| Compound | Symmetry | System | Method | Remark | Result |
|---|---|---|---|---|---|
| WSi<sub>2</sub> | I4/mmm | Ni impurity, rich limits set by the pure elements or spontaneous vacancies, ignoring other compounds | optB86b-vdW on r2SCAN geometries | the same calculation in r2SCAN missed its lab check; may not be converged with the cell's size; this route is in doubt | activation energy for W-vacancy-mediated diffusion at equilibrium under W-rich conditions, referenced to the most stable site 10.12 eV; equilibrium E<sub>a</sub> for Si-vacancy-assisted diffusion from the ground-state site, W-rich 2.38 eV; equilibrium E<sub>a</sub> for W-vacancy-assisted diffusion from the ground-state site, Si-rich 8.08 eV; activation energy for Si-vacancy-mediated diffusion at equilibrium under Si-rich conditions, referenced to the most stable site 3.10 eV |
| W<sub>2</sub>C | P-31m | Al impurity, rich limits set by the pure elements or spontaneous vacancies, ignoring other compounds | DFT-r2SCAN | this method missed its lab check | activation energy for W-vacancy-mediated diffusion at equilibrium under W-rich conditions, referenced to the most stable site 4.08 eV; equilibrium E<sub>a</sub> for W-vacancy-assisted diffusion from the ground-state site, C-rich 4.04 eV |